DFT results

ωB97X-D3(BJ) predicts that the gas-phase reaction RuCp2 + Si(OH)(OSiH3)3 → RuCp(OH) + Si(OSiH3)3(cyclo[CHCHCHCHCH]) (second reactant: a molecular model of a lone silanol; surface modeled: silica) (remark: another of the model's groups binds in the highest saddle, which may lie too low) has a transition-state entropy at 298 K and 1 bar (relative to the separated reactants, singlet path, step 2 of 2) of -233.6 J/(mol K) and a zero-point contribution to the transition-state enthalpy (relative to the separated reactants, singlet path, step 2 of 2) of 7.1 kJ/mol.

ωB97X-D3(BJ) predicts that the gas-phase insertion MoOCl3 + SiF2 → MoO(SiClF2)Cl2 has a transition-state entropy at 298 K and 1 bar (relative to the separated reactants, doublet path, step 2 of 2) of -185.2 J/(mol K) and a zero-point contribution to the transition-state enthalpy (relative to the separated reactants, doublet path, step 2 of 2) of 7.2 kJ/mol.

ωB97X-D3(BJ) predicts that the gas-phase protolysis Ru(Me-amd)2(CO)2 + HCl → Ru(Me-amd)Cl(CO)2 + HMe-amd (HMe-amd: N,N'-dimethylacetamidine, Me-amd: N,N'-dimethylacetamidinate) has a transition-state entropy at 298 K and 1 bar (relative to the separated reactants, singlet path, step 2 of 2) of -167.6 J/(mol K) and a zero-point contribution to the transition-state enthalpy (relative to the separated reactants, singlet path, step 2 of 2) of 16.8 kJ/mol.

ωB97X-D3(BJ) predicts that the gas-phase protolysis Mo(CH2CHCH2)4 + HCl → Mo(CH2CHCH2)3Cl + CH3CHCH2 has a transition-state entropy at 298 K and 1 bar (relative to the separated reactants, singlet path, step 2 of 2) of -119.9 J/(mol K) and a zero-point contribution to the transition-state enthalpy (relative to the separated reactants, singlet path, step 2 of 2) of 9.4 kJ/mol.

ωB97X-D3(BJ) gives the gas-phase abstraction HfF4 + SiCl3 → HfF3 + SiCl3F a transition-state entropy at 298 K and 1 bar (relative to the separated reactants, doublet path) of -167.6 J/(mol K) and a zero-point contribution to the transition-state enthalpy (relative to the separated reactants, doublet path) of 2.2 kJ/mol.

ωB97X-D3(BJ) gives the gas-phase ligand exchange MoCp2Cl2 + AlH3 → MoHCpCl2 + AlH2Cp a transition-state entropy at 298 K and 1 bar (relative to the separated reactants, singlet path, step 2 of 2) of -165.9 J/(mol K) and a zero-point contribution to the transition-state enthalpy (relative to the separated reactants, singlet path, step 2 of 2) of 13.3 kJ/mol.

ωB97X-D3(BJ) predicts that MoOCl3 + BCl3 → Mo(BCl2O)Cl4 (addition, gas phase) has a transition-state entropy at 298 K and 1 bar (relative to the separated reactants, doublet path, step 2 of 2) of -188.3 J/(mol K) and a zero-point contribution to the transition-state enthalpy (relative to the separated reactants, doublet path, step 2 of 2) of 2.8 kJ/mol.

ωB97X-D3(BJ) gives the gas-phase ligand exchange WOCl4 + In(CH3)3 → WO(CH3)Cl3 + In(CH3)2Cl a transition-state entropy at 298 K and 1 bar (relative to the separated reactants, singlet path, step 2 of 2) of -191.2 J/(mol K) and a zero-point contribution to the transition-state enthalpy (relative to the separated reactants, singlet path, step 2 of 2) of 8.3 kJ/mol.